Calculated properties

Compound & Symmetry & Theory & Result \\
\hline
Rh$_2$IrO$_6$ & #12 & r2SCAN & volume 11 Å³/atom \\
Ac$_4$O$_5$Te & #164 & a calculation of effective masses (r2SCAN on HSE06's structure, without spin-orbit coupling) & mean hole mass in r2SCAN 0.98 mₑ; density-of-states mass of the electrons 0.49 mₑ; electron mass in the lightest direction 0.45 mₑ; electron mass in the heaviest direction 0.72 mₑ; electrons' distance to the next band at their edge 1.49 eV; density-of-states mass of the holes 2.41 mₑ \\
tetragonal scheelite bismuth vanadate & - & HSE06 & computed least direct gap 3.34 eV \\
Zn$_2$In$_2$S$_5$ & #160 & r2SCAN+rVV10 & holes' distance to the next band at their edge 0.00 eV; electrons' least distance to the next band, among the states near their edge 0.94 eV; holes' least distance to the next band, among the states near their edge 0.00 eV; mean mass of the heavier carrier 0.88 mₑ; contrast between the electrons' and the holes' directions 11.0 \\